1. Mg2Ir5InB2 (P4/mbm): r2SCAN nearest neighbours (Ir–B) 2.15 Å, nearest neighbours (Ir–In) 2.71 Å, nearest neighbours (Mg–B) 2.73 Å
2. Zn6RhTi (P-6m2, no. 187): r2SCAN mean Bader basin volume (Ti) 11.1 Å³, mean Bader basin volume (Rh) 17.7 Å³, mean Bader basin volume (Zn) 13.8 Å³
3. C20H20Cl2CoN4O10 (P-1, no. 2): r²SCAN+rVV10 shifted to the HSE06 gap onset of direct absorption at 1 per μm 3.53 eV, computed onset above band gap 0.03 eV, onset of direct absorption at 10 per μm 5.28 eV, direct absorption at 589 nm 0.00 per μm, efficiency of an ideal solar cell 0.5 μm thick by direct absorption 1.1 %
4. FeBaF6 (R-3m, no. 166): r²SCAN+U colour CIELAB (L*) 35, colour CIELAB (a*) 0.00, colour CIELAB (b*) 9, colour CIELAB (C*) 9
5. AgBaAsTe3 (P21/m, no. 11): r²SCAN with spin–orbit coupling valence spin splitting 0.00 meV, valence spin splitting coefficient α 0.00 eV Å, conduction spin splitting 0.00 meV, conduction spin splitting coefficient α 0.00 eV Å
6. ZnPt9Pd2 (P4/mmm, no. 123): r2SCAN nearest neighbours (Pt–Pt) 2.74 Å, nearest neighbours (Pt–Zn) 2.74 Å, nearest neighbours (Pd–Pt) 2.76 Å
7. Sn3Ca4GeN8 (R-3m, no. 166): r2SCAN field gradient Vzz (Sn) 2.13 ×10²¹ V/m², field gradient's asymmetry (Sn) 0.09, field gradient Vzz (Ge) 1.15 ×10²¹ V/m², field gradient's asymmetry (Ge) 0.00, quadrupole coupling size (Ge) 5.45 MHz, highest NQR line (Ge) 0.908 MHz
8. C5H8N2 (P21/c): r²SCAN+rVV10 electron mass (at 2° from a) 1.8 m_e, electron mass (along b) 7.5 m_e, electron mass (at 2° from the normal to the ab plane) 15 m_e